Calculated properties

## HfZrO4 [Cmmm, no. 65], Pt at the Zr position, dopant-favourable growth limit, (Δμ_Pt, Δμ_Zr) = (0, -9.04) eV with respect to the elements
r2SCAN with HSE06 band edges results
remark: the host itself is unstable; the chemical potentials are unsure; not checked against measurements
formation energy with Fermi level at valence band top (charge +2): -1.01 eV
formation energy with Fermi level at valence band top (charge +1): -0.42 eV
formation energy with Fermi level at valence band top (charge 0): 0.64 eV
formation energy with Fermi level at valence band top (charge -1): 3.94 eV
formation energy with Fermi level at valence band top (charge -2): 7.44 eV
formation energy with Fermi level at valence band top (charge -3): 11.91 eV

## orthorhombic SrBi2Ta2O9 [Cmc21, no. 36], Gd at the Sr position, dopant-favourable growth limit, (Δμ_Gd, Δμ_Sr) = (-6.62, -5.08) eV with respect to the elements
r2SCAN with HSE06 band edges + a hydrogenic model with r2SCAN's band mass results
remark: the guest's 4f shell is frozen; not checked against measurements
formation energy with Fermi level at valence band top (charge 0): 1.31 eV

## stibnite (Sb2S3), interstitial F, optimal growth conditions for doping, F at -3.09 eV on a chemical-potential scale where the pure element is 0
r2SCAN+rVV10 with HSE06 band edges results
remark: a lower state may be missing; the guest may have taken a host atom's site; not checked against measurements
formation energy with Fermi level at valence band top (charge +3): -0.71 eV

## clausthalite (PbSe), Sb at the Pb position, dopant-favourable growth limit, (Δμ_Sb, Δμ_Pb) = (0, -0.85) eV with respect to the elements
r2SCAN+rVV10 with HSE06 band edges results
remark: not checked against measurements
formation energy with Fermi level at valence band top (charge +1): -0.10 eV
formation energy with Fermi level in mid gap: 0.27 eV

## MgZn7Se8 [F-43m, no. 216], interstitial Li, ordered alloy, at the chemical-potential limit that minimizes the defect formation energy, μ_Li = -1.29 eV referenced to the element
r2SCAN with HSE06 band edges + a hydrogenic model with r2SCAN's band mass results
remark: a lower state may be missing; not checked against measurements
formation energy with Fermi level at valence band top (charge 0): 1.35 eV

## ZnTe [F-43m], Sc on Zn's site, in the growth that favours it most, with chemical potentials relative to the elements of -2.03 eV for Sc and -0.01 eV for Zn
r2SCAN+rVV10 with HSE06 band edges + a polaron self-interaction correction results
remark: not checked against measurements
formation energy with Fermi level at valence band top (charge 0): 1.79 eV

## CuAu-I GaAlAs2, vanadium at the Ga position, ordered alloy, under the most favorable growth conditions for the defect, Δμ_V = -1.33 eV and Δμ_Ga = -0.9 eV relative to the elemental phases
r2SCAN with HSE06 band edges results
remark: not checked against measurements
formation energy with Fermi level at valence band top (charge +2): 1.66 eV
formation energy with Fermi level at valence band top (charge +1): 1.27 eV
formation energy with Fermi level at valence band top (charge 0): 1.21 eV
formation energy with Fermi level at valence band top (charge -1): 2.78 eV
formation energy with Fermi level at valence band top (charge -2): 5.19 eV
formation energy with Fermi level in mid gap: 1.21 eV

## MgAl2O4 spinel, Sr at the Al position, dopant-favourable growth limit, (Δμ_Sr, Δμ_Al) = (-5.3, -6.77) eV with respect to the elements
r2SCAN with HSE06 band edges + a polaron self-interaction correction results
remark: not converged with the cell's size; not checked against measurements
formation energy with Fermi level at valence band top (charge 0): 4.89 eV

## Si2CN4 [Aea2, no. 41], interstitial Cr, μ_i = μ_i(pure element) for every species
HSE06 results
remark: a lower state may be missing; a hybrid suits this metal reservoir poorly; not checked against measurements
formation energy with Fermi level at valence band top (charge -2): 10.79 eV
formation energy with Fermi level at valence band top (charge -4): 22.11 eV

## rhombohedral Sb2Te3, Ag at the Sb position, dopant-favourable growth limit, (Δμ_Ag, Δμ_Sb) = (-0.12, -0.33) eV with respect to the elements
r2SCAN+rVV10 with HSE06 band edges results
remark: an unsure finite-size correction; not checked against measurements
formation energy with Fermi level at valence band top (charge -2): 0.15 eV
formation energy with Fermi level in mid gap: -0.29 eV

## galena (PbS) [Fm-3m], F on S's site, in the growth that favours it most, with chemical potentials relative to the elements of -3.89 eV for F and -1.34 eV for S
r2SCAN+rVV10 with HSE06 band edges results
remark: not checked against measurements
formation energy with Fermi level at valence band top (charge +1): 0.10 eV
formation energy with Fermi level in mid gap: 0.51 eV

## rhombohedral MoS2, vanadium at the Mo position, dopant-favourable growth limit, (Δμ_V, Δμ_Mo) = (-3.09, -2.86) eV with respect to the elements
r2SCAN+rVV10 with HSE06 band edges + a hydrogenic model with r2SCAN's band mass results
remark: not checked against measurements
formation energy with Fermi level at valence band top (charge 0): 0.33 eV

## Al7BN8 [Cm], interstitial Ta, an ordered alloy, in the growth that favours it most, with chemical potentials relative to the elements of -0.86 eV for Ta
r2SCAN with HSE06 band edges results
remark: a lower state may be missing; the guest may have taken a host atom's site; the host itself is unstable; the chemical potentials are unsure; not checked against measurements
formation energy with Fermi level at valence band top (charge +2): -0.59 eV

## γ-InSe [R3m, no. 160], Sn at the Se position, 3a site, 3-fold coordinated by In, average neighbour distance 2.65 Å, with elemental reservoirs
HSE06 results
remark: not checked against measurements
formation energy with Fermi level at valence band top (charge +2): 2.74 eV

## GaSb-I, Pd at the Ga position, dopant-favourable growth limit, (Δμ_Pd, Δμ_Ga) = (-0.97, -0.37) eV with respect to the elements
r2SCAN+rVV10 with HSE06 band edges results
remark: an unsure finite-size correction; not checked against measurements
formation energy with Fermi level at valence band top (charge 0): 2.15 eV
formation energy with Fermi level at valence band top (charge -2): 2.88 eV

## sinoite (Si2ON2), interstitial As, μ_i = μ_i(pure element) for every species
HSE06 results
remark: a lower state may be missing; not checked against measurements
formation energy with Fermi level at valence band top (charge +3): 0.20 eV

## InAl3As4 [P-43m, no. 215], Ca at the In position, ordered alloy, elemental reference states for all atomic chemical potentials
HSE06 results
remark: not converged with the cell's size; not checked against measurements
formation energy with Fermi level at valence band top (charge 0): 0.73 eV

## InAlP2 [P-4m2, no. 115], Ti at the Al position, dopant-favourable growth limit, (Δμ_Ti, Δμ_Al) = (-1.89, -0.74) eV with respect to the elements
r2SCAN with HSE06 band edges results
remark: not checked against measurements
formation energy with Fermi level at valence band top (charge +1): 0.76 eV
formation energy with Fermi level at valence band top (charge 0): 1.75 eV
formation energy with Fermi level at valence band top (charge -1): 3.50 eV
formation energy with Fermi level in mid gap: 1.75 eV

## orthorhombic Sb2Se3 [Pnma], P on Se's site, on the 4c site with 3 Sb neighbours at a mean 2.87 Å, in the growth that favours it most, with chemical potentials relative to the elements of 0 eV for P and -0.48 eV for Se
r2SCAN+rVV10 with HSE06 band edges results
remark: not checked against measurements
formation energy with Fermi level at valence band top (charge +1): 0.23 eV
formation energy with Fermi level at valence band top (charge -1): 1.39 eV
formation energy with Fermi level in mid gap: 0.68 eV

## Ga3AlP4 [P-43m], Na on Ga's site, an ordered alloy, in the growth that favours it most, with chemical potentials relative to the elements of -0.71 eV for Na and -0.74 eV for Ga
r2SCAN with HSE06 band edges results
remark: an unsure finite-size correction; not checked against measurements
formation energy with Fermi level at valence band top (charge +4): 3.71 eV

## trigonal YOF, interstitial Cr, optimal growth conditions for doping, Cr at 0 eV on a chemical-potential scale where the pure element is 0
r2SCAN with HSE06 band edges results
remark: a lower state may be missing; an unsure finite-size correction; not checked against measurements
formation energy with Fermi level at valence band top (charge +5): -7.00 eV
formation energy with Fermi level at valence band top (charge +4): -6.92 eV
formation energy with Fermi level at valence band top (charge +3): -6.36 eV

## GaAl3P4 [P-43m, no. 215], Li at the Al position, ordered alloy, elemental reference states for all atomic chemical potentials
HSE06 results
remark: not converged with the cell's size; not checked against measurements
formation energy with Fermi level at valence band top (charge 0): 3.40 eV

## zinc-blende InSb, Rh at the In position, dopant-favourable growth limit, (Δμ_Rh, Δμ_In) = (-1.05, -0.17) eV with respect to the elements
r2SCAN+rVV10 with HSE06 band edges results
remark: an unsure finite-size correction; not checked against measurements
formation energy with Fermi level at valence band top (charge 0): 2.41 eV
formation energy with Fermi level at valence band top (charge -1): 2.97 eV
formation energy with Fermi level at valence band top (charge -2): 3.85 eV
formation energy with Fermi level in mid gap: 2.41 eV

## rhombohedral LaAlO3 [R-3c], Pd on La's site, in the growth that favours it most, with chemical potentials relative to the elements of -0.08 eV for Pd and -8.13 eV for La
r2SCAN with HSE06 band edges results
remark: not checked against measurements
formation energy with Fermi level at valence band top (charge +1): 1.65 eV
formation energy with Fermi level at valence band top (charge 0): 2.67 eV
formation energy with Fermi level at valence band top (charge -1): 4.56 eV
formation energy with Fermi level at valence band top (charge -2): 7.13 eV
formation energy with Fermi level at valence band top (charge -3): 11.04 eV
formation energy with Fermi level in mid gap: 1.81 eV

## h-BN, interstitial As, μ_i = μ_i(pure element) for every species
HSE06 results
remark: a lower state may be missing; not checked against measurements
formation energy with Fermi level at valence band top (charge -3): 18.61 eV

## ZrSiO4 [I41/amd, no. 141], Cu at the Zr position, dopant-favourable growth limit, (Δμ_Cu, Δμ_Zr) = (-0.47, -9.29) eV with respect to the elements
r2SCAN with HSE06 band edges results
remark: an unsure finite-size correction; not checked against measurements
formation energy with Fermi level at valence band top (charge -3): 13.05 eV

## MgZnSe2 [P-4m2, no. 115], Al at the Zn position, ordered alloy, under the most favorable growth conditions for the defect, Δμ_Al = -0.1 eV and Δμ_Zn = 0 eV relative to the elemental phases
r2SCAN+rVV10 with HSE06 band edges + a hydrogenic model with r2SCAN's band mass results
remark: not checked against measurements
formation energy with Fermi level at valence band top (charge 0): 1.01 eV

## Mg3CdTe4 [P-43m], S on Te's site, an ordered alloy, in the growth that favours it most, with chemical potentials relative to the elements of -1.43 eV for S and -0.09 eV for Te
r2SCAN+rVV10 with HSE06 band edges results
remark: not checked against measurements
formation energy with Fermi level at valence band top (charge 0): 0.56 eV
formation energy with Fermi level at valence band top (charge -1): 3.96 eV
formation energy with Fermi level at valence band top (charge -2): 6.87 eV
formation energy with Fermi level in mid gap: 0.56 eV

## 2H-MoSe2 [P63/mmc, no. 194], Bi at the Se position, dopant-favourable growth limit, (Δμ_Bi, Δμ_Se) = (0, -1.13) eV with respect to the elements
r2SCAN+rVV10 with HSE06 band edges results
remark: the defect may not keep this charge in a larger cell; not checked against measurements
formation energy with Fermi level at valence band top (charge +1): 1.42 eV

## inverse spinel Zn2SnO4 [P4122, no. 91], interstitial Cu, optimal growth conditions for doping, Cu at 0 eV on a chemical-potential scale where the pure element is 0
r2SCAN with HSE06 band edges + a hydrogenic model with r2SCAN's band mass results
remark: a lower state may be missing; not checked against measurements
formation energy with Fermi level at valence band top (charge 0): 2.90 eV